an α-In2Se3-type monolayer of In2Se3, in a form with sixfold metals and the middle anion moved towards a lower metal, on the polar form's lattice by DFT-LDA (remark: not checked against measurements) → energy relative to the polar form -16.89 meV per 5-atom cell
an α-In2Se3-type monolayer of Ga2Se3, at +1% biaxial strain, in a form with sixfold metals and the middle anion centred (AbCaB), on the polar form's lattice by DFT-LDA (remark: not checked against measurements) → energy relative to the polar form 383.62 meV per 5-atom cell